Simulation summary

With SG4, we obtain for KInH₂ in #63 an electron effective mass of 0.13 mₑ. With TM, we obtain for MgHg₂Te₃ in #36 an electron effective mass of 0.07 mₑ.